{"compound": "monoclinic HfO2", "system": "defect pair of a substitutional Ta impurity at the Hf site and a substitutional Sn impurity at the Hf site (Ta_{Hf}–Sn_{Hf}), charge +1, atom: O with 1 Sn at 2.07 Å, 1 Ta at 2.07 Å and 1 Hf at 2.10 Å, 2.1 Å from the defect", "method": "HSE06 ΔSCF on r2SCAN geometries", "remark": "such values missed their lab check", "O 1s core-level shift relative to the same site in the perfect crystal [eV]": 0.55, "O 1s core-level binding energy shift relative to the average over O sites in the perfect crystal [eV]": 0.29}